DFT results

* Se-doped 2H-WS2 (P63/mmc) with 1% of S sites substituted (3.7×10²⁰ cm⁻³), layered bulk, neutral dopants in a periodic supercell, undoped r2SCAN+rVV10 lattice parameters, without SOC: r2SCAN on r2SCAN+rVV10 geometries (remark: not checked against measurements) energy of the conduction-band valley at fractional position 0.25 along the K→H line relative to the conduction-band minimum, undoped host 0.169 eV, change on doping in the energy of the conduction valley at 0.25 of the way from K to H relative to the band edge 0.009 eV
* clean NiSi(010) surface (indexed in Pnma with b as the shortest axis), Cl atom (in Cl4W; bonded to W, and to Si of the surface) of reacted WCl5 (split into Cl4W (on Ni and Si) and Cl (on Si)), surface coverage 0.89 nm⁻²: RPBE ΔSCF on r2SCAN+rVV10 geometries (remark: its lab check passed, but had no case like this; the thin slab distorts; the surface is metastable, as it has a lower form; other products may be lower) E_B(Cl 2p3/2) (E_F = 0, calibrated to one experimental line) 199.12 eV
* HCHO on CH2CHCH2-precovered Ir(111) (2.9 CH2CHCH2/nm²), slab cell with a surface area of 1.03 nm²: rev-vdW-DF2 (remark: this method missed its lab check on clean surfaces; an adsorbed state may be short-lived) change in adsorbate binding energy from the clean surface (positive = weakened, negative = strengthened) 0.02 eV
* polar Pca2₁ phase of HfO2 doped with N on 3.12% of anion sites and compensated by vacancies on 1.56% of O sites, (111) thin film, ε_biaxial = +2%, Hf32O61N2 supercell, coherent switching by interchange of the polar and spacer layers: r2SCAN (remark: not checked against measurements) energy of the switched state referenced to the as-built state, dopants staying on the same sites 23.2 meV per formula unit, spontaneous polarization P_s (half the switched charge along c) 43.3 μC/cm²
* amine-functionalized monoclinic HfO2(001) bearing 3.8 bridging NH2 and 3.8 bridging OH groups per square nanometer, N atom (in C8H25N4Sn; bonded to 2 C and Sn, and to Hf of the surface) of reacted Sn(NMe2)4 (turned into C8H25N4Sn (with H from the slab, on Hf and N)), surface coverage 0.95 nm⁻²: r2SCAN ΔSCF on r2SCAN+rVV10 geometries (remark: its lab check passed, but had no case like this; the surface is metastable, as it has a lower form; other products may be lower) N 1s binding energy (referenced to the vacuum level of the adsorbate-free surface, calibrated to one measured line) 402.40 eV
* scission of AlH(CH3)2* into AlH(CH3)* and CH3* on Al-terminated θ CuAl2 (001), precovered with 2.2 1-(dimethylamino)-2-propanolate per nm², 1.83 nm² cell, dmap: 1-dimethylamino-2-propoxide: harmonic transition-state theory on RPBE//rev-vdW-DF2 (remark: the surface itself rearranges; the layer rearranges into a higher form than its reference, and a lower one may exist) log10 of the reverse rate coefficient in s⁻¹ per surface site at 300 °C, for unit coverages of the reacting species 1.9, log10 of the reactive sticking coefficient at 300 °C, neglecting site blocking by the layer -14.1
* YF3(010), ligand transfer F* + HCl → Cl* + HF, which hands Cl to a top Y atom (originally bonded to 8 F), 1.66 nm² cell: ωB97M-V//r2SCAN+rVV10 (remark: r2SCAN+rVV10 missed its lab check on barriers; a lower path may exist) activation energy from the adsorbed state 0.61 eV, energy of the TS referenced to the separated reactants 0.18 eV, E_TS − E_products(ads) 0.50 eV
* InGaZnO4 (amorphous, surface OH: 6.9 nm⁻²), band of the O-H stretch of hydrogen-bonded OH bonded to Hf and In (one mode per cell) at the reacting site before the step O-HfCl3* + H2O → O-HfCl2(OH)* + HCl (earlier: HfCl4 binds at O-H and loses Cl as HCl), 1.2 nm² per periodic cell: PBEsol (remark: one small patch, and a learned potential made the glass; other bonds also changed, which the equation doesn't show) average bond length for the stretching mode 1.077 Å